Computed values

Crystal & Symmetry & Case & Method & Remark & Result \\
\hline
CuAl$_{2}$ & I4/mcm, #140 & random distribution of S on the Al sublattice, concentration 18% on the aluminum sublattice, 11.9 per 100 sites overall & DFT (PBEsol) & the lattice partly rebuilt itself on relaxing & minimum S–S nearest-neighbor distance 2.90 Å; shortest S–Cu distance 2.28 Å; shortest S–Al distance 2.28 Å; minimum Cu–Cu nearest-neighbor distance 2.36 Å; shortest Cu–Al distance 2.36 Å; minimum Al–Al nearest-neighbor distance 2.60 Å \\
TiSi2 & Fddd & randomly placed S atoms on Si sites, 6.2 per 100 lattice sites, or 9% of the Si sites & DFT (PBEsol) & - & minimum S–S nearest-neighbor distance 2.71 Å; shortest S–Ti distance 2.42 Å; shortest S–Si distance 2.43 Å; minimum Ti–Ti nearest-neighbor distance 2.98 Å; shortest Ti–Si distance 2.47 Å; minimum Si–Si nearest-neighbor distance 2.39 Å \\